Simulation summary

compound; space group; case; theory; remark; result; expt.
Mg3AuZn2; P4/mmm; -; BEEF-vdW; -; formation energy from the elements -0.25 eV atom⁻¹; -
In3Ga3NP4As; P1; -; DFT (PBEsol); doubtful: the gap is so narrow that the bands may be inverted; me* 0.04 m0; -
tetragonal BaAuIn3; I4mm, no. 107; -; MACE-MPA-0 (machine-learned potential); -; bulk modulus K 38 GPa; -
orthorhombic Mo2C (dimolybdenum carbide); Pnnm, no. 58; (010)-oriented surface, 13.0 Å thick layer; HISS+SOC; -; work function 3.65 eV; Mo2C (phase not stated): work function 4.74 eV
Nb2C; P-3m1; -; HSE03; -; electronic density of states near the Fermi level (within about 0.4 eV) 0.339 states/eV per atom; -
orthorhombic La2GaSi3; Fmmm, no. 69; substitutional potassium impurity at the lanthanum site (next to 4 Ga and 8 Si), 12.5% K-doped; r2SCAN+SOC; -; electronic density of states near the Fermi level (within about 0.4 eV) 0.493 states/eV per atom; -
(001) triclinic Mn2Fe5 surface; P-1, no. 2; 12.3 Å thick layer; HSE12s; doubtful: it includes the strain energy of another functional's geometry; surface energy γ 1.35 J/m2; -
FePd2Au; P4/mmm; -; rMS-RPBEl; -; net magnetic moment μ 0.95 μ_B/atom; -
(110) orthorhombic PtAuAg2 surface; Pmm2, no. 25; 6.9 Å thick layer; r2SCAN meta-GGA; -; calculated VBM–CBM gap 0.00 eV; -
LaCoNiP2; I-4m2; (100) surface, 5.7 Å film; PBEsol+DMFT; -; "largest long-lived d-shell local moment in the paramagnetic state 0.165 Bohr magnetons; largest instantaneous d-shell moment m_inst 1.374 Bohr magnetons; mass enhancement m*/m 1.222"; -
tetragonal Sr2Au4ZnGe3; P-4m2, no. 115; neutral carbon interstitial, periodic cell with 30 atoms; r2SCAN meta-GGA; -; electronic density of states near the Fermi level (within about 0.4 eV) 0.368 states/eV per atom; -
monoclinic ordered HfS1.5Se0.5; Pm, no. 6; two-dimensional structure, 1L; GW (G0W0@r2SCAN); -; calculated VBM–CBM gap 2.47 eV; -